Q: What does RPBE on r2SCAN geometries give for Hf-for-Ru substitution in amorphous Ru50Ta50 (arithmetic mean over sites) (remark: not checked against measurements; a learned potential made the glass; only 2 sites gave a value; sites were chosen for an easy hop of the host's atom)?
A: The attractive interaction energy with a neighbouring Ru vacancy (negative if repulsive) is 0.26 eV and the hopping barrier to a neighbouring vacant Ru site is 0.21 eV.

Q: What does CCSD(T)//ωB97X-D3(BJ) give for electron-impact ion-pair formation from gas-phase GeH2(NH2) giving GeH(NH2)⁺ and H⁻ (remark: not checked against measurements)?
A: The thermochemical threshold at 0 K is 9.72 eV.